First-principles data

| Crystal | Space group | Theory | Lowest zone-centre optic mode frequency (negative when imaginary) [1/cm] |
|---|---|---|---|
| ScNi₂P₂ | I4/mmm, No. 139 | optPBE-vdW | 127.1 |